Simulation summary

| compound | symmetry | case | theory | result |
|---|---|---|---|---|
| Cd2SSe | P-4m2 | v(Se)[0] defect, supercell of 32 atoms | HSE06@PBE | computed largest spacing between adjacent energy levels near the Fermi level 2.382 eV; computed HOMO-LUMO gap 2.382 eV |
| lautite (AsCuS) | Pnma | (010) slab, 7.5 Å thick film | optB86b-vdW | computed VBM–CBM gap 0.00 eV |